DFT (PBE) predicts that cubic perovskite MgRbF3 has an orientationally averaged electronic relative permittivity εr,∞ of 2.187, a direction-averaged n(0) of 1.479 and a birefringence n∥ − n⊥ relative to the optic axis of 0.000.